First-principles data

amorphous InGaZnO4 of low density (5.24 g/cm³), 13 non-hydroxyl O atoms (those within 4 Å of the defect) at interstitial H (charge +1; as a hydroxyl; nearest metals Ga at 2.4 Å, Zn at 2.4 Å, In at 3.1 Å, Ga at 3.3 Å and Ga at 3.3 Å) | r2SCAN meta-GGA (remark: not checked against measurements; a learned potential made the glass; without the cell's charged background, about 0.2 eV higher per unit of positive charge) | mean initial-state O 1s binding-energy shift (relative to the same atoms without the defect) 0.08 eV